Within PET-OMat-S (machine-learned potential), Ru2Ge3 (ruthenium germanide) in No. 15 (remark: without LO-TO splitting) is found to have a highest phonon wavenumber at q = 0 (without LO–TO splitting) of 306 1/cm. Gd2Mn2O7 in Fd-3m was studied in PBE+U, where its unit-cell parameter a equals 10.13 angstrom. Within GGA-PBEsol, AgCu8 intermetallic in No. 148 is found to have an energy difference ΔE with respect to the P-31m phase of 0.95 meV/atom. Within BEEF-vdW, Mo2Ir3Co3 intermetallic in No. 6 is found to have a density of electronic states g(E) within roughly 0.2 eV on either side of the Fermi level of 0.776 states/eV per atom, a spin polarization around the Fermi energy of 12.34 % and a maximum spin magnetic moment on a single atom of 0.962 μ_B. CH4Bi2O in No. 113 (at 3 gigapascals) was studied in optB88-vdW, where its density of electronic states g(E) within roughly 0.4 eV on either side of the Fermi level equals 0.184 states/eV per atom. Zr3CrAl2C2 in P3m1 was studied in GGA-PBEsol, where its E_f equals -0.51 eV atom⁻¹. RhPtAl2 in Fm-3m (on the lattice of RhNiAl2) was studied in GGA-PBEsol, where its density of electronic states g(E) within roughly 0.2 eV on either side of the Fermi level equals 0.610 states/eV per atom, its average band velocity magnitude at EF equals 4.927 10⁵ m/s, its elastic constant C11 equals 264.8 GPa, its elastic constant C12 equals 325.8 GPa and its elastic constant C44 equals 147.6 GPa. Within HSE, normal spinel Mg2SnO4 in Fd-3m (remark: doubtful: it includes the strain energy of another functional's geometry) is found to have an E_f of -2.35 eV atom⁻¹. Within HSE, La2Zr2O7 (lanthanum zirconium oxide) in No. 227 (at 6 gigapascals) is found to have a unit-cell parameter a of 10.67 angstrom, a crystal density of 6.265 g/cm3, an average nearest-neighbour interatomic distance of 2.143 angstrom, a minimum distance from Zr to its nearest neighbors of 2.081 angstrom, a longest Zr bond length in the first coordination shell of 2.081 angstrom and a change in cell volume of -3.216 %. Measurements on La2Zr2O7 (pyrochlore, Fd-3m) at ambient pressure find a = 10.786 Å (single crystal, X-ray diffraction) and a density of 6.05 g/cm³ (ceramic, theoretical X-ray density, XRD lattice constant). AgInSTe in No. 160 was studied in PET-OMat-S (machine-learned potential), where its E_f equals -0.25 eV atom⁻¹. ZnNbVO6 (zinc niobium vanadium oxide) in No. 8 (+1% strain applied along the [100] axis) was studied in GGA-PBEsol, where its hole effective mass (harmonic mean over directions) equals 1.586 m0, its energy relative to the unstrained structure equals 0.472 meV/atom and its tension-positive uniaxial stress equals 1.294 GPa. C4Cl6 in No. 166 (at 4.5 gigapascals) was studied in DFT-LDA, where its calculated min. direct gap equals 3.316 eV.